| crystal | space group | case | theory | remark | result |
|---|---|---|---|---|---|
| the reactant complex of the gas-phase protolysis MoF5 + N2H4 → Mo(NH2NH)F4 + HF | - | doublet | ωB97X-D3(BJ) | - | relative entropy at 298 K and 1 bar (vs. separated reactants) -162.1 J/(mol K); sum of Hirshfeld charges on the atoms of the first reactant -0.28 e; sum of atomic spin populations over the first reactant 0.99 |
| Ru(Me-amd)2(CO)2 adsorbed on Al-terminated RuAl(100) precovered with 14.9 Al per nm² | - | 1.61 nm² cell, Me-amd: N,N'-dimethylacetamidinate | optB88-vdW//rev-vdW-DF2 | the same calculation in rev-vdW-DF2 missed its lab check on clean surfaces; the surface itself rearranges; the layer is metastable | E_ad (negative = bound) -2.53 eV |
| bare θ-TaN(0001), Ta-terminated | - | etch step NF3(g) → 2 F (each on 3 Ta) + NF (on 3 Ta) (NF3 breaking its N-F bond), surface unit cell of 0.89 nm² | r2SCAN+rVV10 | the surface is metastable, as it has a lower form | TS Bader partial charge on the reacting N atom 0.57 e; TS Bader partial charge on the reacting F atom -0.35 e |
| corundum-type gallium(III) oxide | - | Fe_Ga defect, charge state +2, 3 unpaired electrons, free-carrier scattering neglected, defect concentration 1 × 10²⁰ cm⁻³ | HSE06 (partly with r2SCAN force constants) + T-matrix and Boltzmann transport | the same calculation in r2SCAN missed its lab check on dopants that give free carriers; the defect's scattering is probably a little low; leaves out scattering by the defect's spin or reorientation | average inverse relaxation time for phonon-defect scattering at 1.5 THz (force-constant change ΔK only) 1.9 ns⁻¹; average inverse relaxation time for phonon-defect scattering at 2 THz (force-constant change ΔK only) 7.8 ns⁻¹; average inverse relaxation time for phonon-defect scattering at 3 THz (force-constant change ΔK only) 87 ns⁻¹; average inverse relaxation time for phonon-defect scattering at 4 THz (force-constant change ΔK only) 74 ns⁻¹; average inverse relaxation time for phonon-defect scattering at 6 THz (force-constant change ΔK only) 82 ns⁻¹; average inverse relaxation time for phonon-defect scattering at 8 THz (force-constant change ΔK only) 110 ns⁻¹ |
| fluorinated monoclinic HfO2(001) surface with 7.6 bridging F atoms per nm² | - | As atom (bonded to 3 H, and to Hf of the surface) of intact adsorbed AsH3, coverage = 0.95/nm2 | r2SCAN ΔSCF on r2SCAN+rVV10 geometries | not checked against measurements; one of several forms of this termination; the surface is metastable, as it has a lower form | As 3d5/2 core-level shift with respect to As bound to 3 H atoms in gaseous AsH3 -0.02 eV; initial-state As 3d5/2 chemical shift referenced to As bonded to 3 H atoms in the free AsH3 molecule 1.44 eV; As 3d5/2 BE shift due to final-state effects, referenced to As with 3 bonded H neighbors in AsH3 vapor -1.46 eV |
| A-lanthana | - | O_i–Si_La pair, charge 0, spin 1/2, about C1 symmetry, nucleus: La with 8 O at 2.40 to 2.80 Å, 2.79 Å from the atom with the most spin, mean of 2 alike | DD-PBE0 on HSE06 geometries | this charge is never the stable one; the isotropic part lacks core polarization | ¹³⁹La isotropic hyperfine coupling constant -18.3 MHz; anisotropic HF constant b of ¹³⁹La (defined by A∥ = a + 2b) -1.42 MHz |
| α-cristobalite SiO2(101) with a single-silanol density of 4.9 nm⁻² | - | band of the Hf-O stretch of O bonded to Hf and Zn (mixed with the motion of the slab's own bonds; one mode per cell) at the reacting site after the step Zn-O-H* + Hf(NMe2)4 → Zn-O-Hf(NMe2)3* + HNMe2 (earlier: ZnMe2 binds at O-H and loses Me as CH4, then H2O replaces the grafted group's Me with OH, releasing CH4), 1.6 nm² supercell | rev-vdW-DF2 | such values missed their lab check in r2SCAN+rVV10; the product may have lower forms; less sure, as it couples to atoms that were held | band position (harmonic approximation) 720 cm^-1 |
| bare NiAl(110) surface | - | ordered monolayer of the carboxylic acid C12H24O3 (R-COOH → RCOO* + ½ H2, R = 11-hydroxyundecyl) | rev-vdW-DF2 | this kind of calculation missed its lab check | energetically most favourable coverage on a per-molecule basis, of 3.46 and 4.33 4.33 molecules/nm² |
| rhombohedral bismuth telluride | - | Sb_Bi defect, atoms exchanged with reservoirs of the pure elements | rev-vdW-DF2 with HSE06 band edges | not checked against measurements | E_form (E_F at midgap) 0.28 eV; favored charge state for the Fermi level at the gap center 0.00 e |
| clean (100) surface of silicon with buckled dimers in a p(2×2) arrangement | - | one impact of a neutral 25 eV N atom, at normal incidence, lateral offsets 1.79 Å from Si at the top and 0.84 Å from Si 1.4 Å down from the top, surface at 0 K, at F_max on the projectile | PBEsol on r2SCAN geometries | not checked against measurements; one trajectory, not a mean | potential energy with respect to the substrate at rest and the projectile at infinite separation 5.86 eV |
| ruthenium | P63/mmc, No. 194 | randomly distributed Br_Ru substitutional defects, N_defects/N_sites = 6.2/100 | PBEsol | - | typical spacing from one bromine atom to the closest other bromine atom 3.49 angstrom; typical separation of Br from its nearest Ru neighbour 2.51 angstrom; typical spacing from one ruthenium atom to the closest other ruthenium atom 2.59 angstrom |
| amorphous GaZnO_x (Ga/Zn = 5/1) | - | Ga atom (bonded to 5 O; 3.89 Å from the defect) at an O vacancy (charge 0; the missing O was bonded to 2 Ga and 1 Zn; nearest metals Ga at 1.6 Å, Ga at 1.7 Å, Zn at 2.6 Å, Ga at 3.0 Å and Ga at 3.3 Å) | r2SCAN | such values missed their lab check; a learned potential made the glass | NQCC C_Q for Ga-71 -5.7 MHz; EFG asymmetry parameter η 0.61 |